Computed values

At the PET-OMat-S (machine-learned potential) level, tetragonal Nb₅Cu (P4/mmm) shows an energy of formation of 0.05 eV per atom.